DFT results

Ge–O bond cleavage in GeF$_{3}$-OSiH$_{3}$ (a cluster model of SiGe oxide) by HF and H$_{3}$O⁺ in aqueous solution, 1 M pre-complexed etchant, +3 explicit H2O, associative route by PBE0-D3(BJ)/SMD//B3LYP-D4 (remark: this method missed its lab check; rough, as its top isn't a saddle) -> activation free energy at 25 °C (largest rise from the reactants or any earlier minimum) 39.8 kJ/mol, common logarithm of the transition-state theory (TST) rate per bond per second with 1 molar pre-associated etchant at 25 °C 5.8
Si-O scission by HO$_{2}$⁻(aq) (no O-O scission in the anion, SiO$_{2}$ modeled as the cluster Si(OSiH$_{3}$)$_{3}$-OH), 3 added explicit waters, c(etchant) = 1 mol/L, along the associative path by PBE0-D3(BJ)/SMD//B3LYP-D4 (remark: this method missed its lab check) -> activation free energy at 25 °C (largest rise from the reactants or any earlier minimum) 79.5 kJ/mol, log10(k$_{Eyring}$/s⁻¹) per bond at 25 °C with 1 mol/L etchant -1.1
aqueous cleavage of the Si-H bond of Si(OSiH3)3-H (a cluster model of silicon's native oxide) by HF with acetic acid, 1 M pre-complexed etchant, +3 explicit H2O, associative route by PBE0-D3(BJ)/SMD//B3LYP-D4 (remark: this method missed its lab check) -> activation free energy at 25 °C (largest rise from the reactants or any earlier minimum) 76.9 kJ/mol, common logarithm of the transition-state theory (TST) rate per bond per second with 1 molar pre-associated etchant at 25 °C -0.7
reaction of PO(OH)$_{2}$-OSi(OH)$_{3}$ (phosphosilicate glass model cluster) with liquid water to break the P–O bond, 3 further explicit waters, in pure water, a second alternative to the lowest path found, dissociative path by PBE0-D3(BJ)/SMD//B3LYP-D4 (remark: this method missed its lab check; rough, as a constrained structure stands in for a saddle) -> activation free energy at 25 °C (largest rise from the reactants or any earlier minimum) 158.0 kJ/mol
aqueous oxidation of the Si-Si bond of SiH2-Si on an edge of a ten-atom cage cut from silicon and capped with H, as on a (100) face (a cluster model of silicon) by peracetic acid, extra explicit H2O: 3, etchant: 1 mol/L, mechanism: one-step oxidation by ωB97M-V/C-PCM//B3LYP-D4 (remark: this method missed its lab check) -> activation free energy at 25 °C (largest rise from the reactants or any earlier minimum) 138.9 kJ/mol, log10(k$_{Eyring}$/s⁻¹) per bond at 25 °C with 1 mol/L etchant -11.5
splitting of the silicon model compound Si(SiH$_{3}$)$_{2}$(OH)-SiH$_{3}$ at the Si-Si bond by the HF$_{2}$⁻ anion in water, 3 added explicit waters, c(etchant) = 1 mol/L, along the associative path by r2SCAN-D4/SMD//B3LYP-D4 (remark: this method missed its lab check; rough, as its top isn't a saddle) -> activation free energy at 25 °C (largest rise from the reactants or any earlier minimum) 75.0 kJ/mol, log10(k$_{Eyring}$/s⁻¹) per bond at 25 °C with 1 mol/L etchant -0.3
Ge–H bond scission by OH⁻(aq) in the GeH(GeH$_{3}$)$_{2}$-H cluster model of germanium, 2 additional explicit H₂O, etchant at 1 mol L⁻¹, alternative pathway (direct, no adduct) rather than the lowest found by ωB97M-V/SMD//B3LYP-D4 (remark: this method missed its lab check; ωB97M-V's barriers for Ge and SiGe are far above those from measured etch rates) -> activation free energy at 25 °C (largest rise from the reactants or any earlier minimum) 122.9 kJ/mol
the aqueous cleavage of the In-O bond of In(OH)2(H2O)-OZn(OH)(H2O)2 (a cluster model of an oxide of In, Ga, Zn or Sn, such as IGZO or ITO) by HF with H3O⁺, 3 further explicit waters, etchant at 1 mol/L, its parts already together, a path on which the metal first binds the new group by r2SCAN-D4/SMD//B3LYP-D4 (remark: this method missed its lab check; the metal has fewer neighbors than in many solids, so may react far more easily than its film; the metal may hold too few waters; ωB97M-V's barriers on metals are below measured ones; forms with a further bridge, which can be much lower, were left out) -> activation free energy at 25 °C (largest rise from the reactants or any earlier minimum) 39.9 kJ/mol, common logarithm of the transition-state theory (TST) rate per bond per second with 1 molar pre-associated etchant at 25 °C 5.8
the aqueous cleavage of the Si-O bond of Si(OH)F2-OSiH3 (a cluster model of SiO2) by water (helped by HF), 3 further explicit waters, etchant at 1 mol/L, associative path by PBE0-D3(BJ)/SMD//B3LYP-D4 (remark: this method missed its lab check) -> activation free energy at 25 °C (largest rise from the reactants or any earlier minimum) 53.4 kJ/mol, log10(k$_{Eyring}$/s⁻¹) per bond at 25 °C with 1 mol/L etchant 3.4
oxidation of the Ge–Si bond in GeH$_{2}$(SiH$_{3}$)-SiH$_{3}$ (a cluster model of SiGe) by aqueous H$_{2}$O$_{2}$ in the presence of H$_{3}$O⁺, extra explicit H2O: 3, etchant: 1 M and preassociated, oxidation: single-step by LC-ωPBE-D3(BJ)/SMD//B3LYP-D4 (remark: this method missed its lab check; ωB97M-V's barriers for Ge and SiGe are far above those from measured etch rates) -> activation free energy at 25 °C (largest rise from the reactants or any earlier minimum) 166.1 kJ/mol, common logarithm of the transition-state theory (TST) rate per bond per second with 1 molar pre-associated etchant at 25 °C -16.3
aqueous-phase Si–N bond scission by F⁻/NH$_{4}$⁺ in the SiN_x model cluster SiF$_{3}$-N(SiH$_{3}$)$_{2}$, 1 M pre-complexed etchant, +3 explicit H2O, associative route by r2SCAN-D4/SMD//B3LYP-D4 (remark: this method missed its lab check; ωB97M-V's Si-N barriers are far below those from measured etch rates) -> activation free energy at 25 °C (largest rise from the reactants or any earlier minimum) 29.1 kJ/mol, common logarithm of the transition-state theory (TST) rate per bond per second with 1 molar pre-associated etchant at 25 °C 7.7
aqueous oxidation of the Si-P bond of SiH2(OH)-PH2 (a cluster model of phosphorus-doped silicon) by peracetic acid, 1 M etchant, +3 explicit H2O, multi-step oxidation by ωB97M-V/SMD//B3LYP-D4 (remark: this method missed its lab check; B3LYP-D4 and ωB97M-V disagree, so the saddle may be misplaced) -> activation free energy at 25 °C (largest rise from the reactants or any earlier minimum) 93.5 kJ/mol, log10(k$_{Eyring}$/s⁻¹) per bond at 25 °C with 1 mol/L etchant -3.6, decimal logarithm of the second-order Eyring rate coefficient per bond in dm³ mol⁻¹ s⁻¹ at 25 °C and infinite dilution -3.6
wet-etch step in which aqueous F⁻ breaks the Si-C bond of the SiC or SiCO model cluster Si(CH$_{2}$SiH$_{3}$)$_{2}$(OH)-CH$_{2}$SiH$_{3}$, 3 added explicit waters, c(etchant) = 1 mol/L, along the associative path by LC-ωPBE-D3(BJ)/SMD//B3LYP-D4 (remark: this method missed its lab check) -> activation free energy at 25 °C (largest rise from the reactants or any earlier minimum) 167.2 kJ/mol, log10(k$_{Eyring}$/s⁻¹) per bond at 25 °C with 1 mol/L etchant -16.5
aqueous oxidation of the Si-P bond of SiH2(OH)-PH2 (a cluster model of phosphorus-doped silicon) by H2O2, 1 M etchant, +3 explicit H2O, multi-step oxidation by LC-ωPBE-D3(BJ)/SMD//B3LYP-D4 (remark: this method missed its lab check; leaves out a competing branch in which the oxidant splits) -> activation free energy at 25 °C (largest rise from the reactants or any earlier minimum) 125.2 kJ/mol, log10(k$_{Eyring}$/s⁻¹) per bond at 25 °C with 1 mol/L etchant -9.1
Ge-O bond breaking by HF(aq) plus H$_{3}$O⁺(aq) in GeO$_{2}$ modeled as a GeF$_{3}$-OGe(OH)$_{3}$ cluster, 1 M pre-complexed etchant, +3 explicit H2O, associative route by r2SCAN-D4/SMD//B3LYP-D4 (remark: this method missed its lab check) -> activation free energy at 25 °C (largest rise from the reactants or any earlier minimum) 39.3 kJ/mol, common logarithm of the transition-state theory (TST) rate per bond per second with 1 molar pre-associated etchant at 25 °C 5.9
Ge wet-etch step modeled by Ge-Ge cleavage of the GeH(GeH$_{3}$)$_{2}$-GeH$_{3}$ cluster with F⁻(aq), direct mechanism with no adduct intermediate, 3 additional explicit waters, etchant concentration 1 mol/L by ωB97M-V/SMD//B3LYP-D4 (remark: this method missed its lab check; ωB97M-V's barriers for Ge and SiGe are far above those from measured etch rates) -> activation free energy at 25 °C (largest rise from the reactants or any earlier minimum) 159.7 kJ/mol, log10(k$_{Eyring}$/s⁻¹) per bond at 25 °C with 1 mol/L etchant -15.2, decimal logarithm of the second-order Eyring rate coefficient per bond in dm³ mol⁻¹ s⁻¹ at 25 °C and infinite dilution -15.2